Cu diffusion along the coincidence interface of Rh(111) with Si-terminated 3C-SiC(111), 4:3 supercell match, relative rotation 30°, with the strain (0.7% and 0.7%) applied to SiC / PBEsol (remark: the same calculation in r2SCAN missed its lab check; an idealized interface; may depend on the cell's width) / segregation energy from its most stable site in bulk Rh (negative if bound) -0.20 eV